Computed values

Calculations on chalcopyrite CdSnAs2 (space group I-42d) (temperature: 600) with Boltzmann equation in r2SCAN+rVV10 yield a mean phonon Γ/ω at 600 K (r2SCAN BTE) of 3.08 % and a ratio of coherence conductivity κ_c to total lattice thermal conductivity κ_L at 600 K (BTE with the r2SCAN functional) of 4.15 %.